| crystal | space group | method | result |
|---|---|---|---|
| ScCrNbO6 (scandium chromium niobium oxide) | P-31c | HSE06 hybrid DFT | sizes of the largest moments within atomic spheres (Cr) 1.69 μB |
| YFe6Si6 (yttrium iron silicide) | P6/mmm | r2SCAN meta-GGA | field gradient Vzz (Y) -0.27 ×10²¹ V/m²; field gradient's asymmetry (Y) 0.00; field gradient Vzz (Fe) -3.72 ×10²¹ V/m²; field gradient's asymmetry (Fe) 0.65 |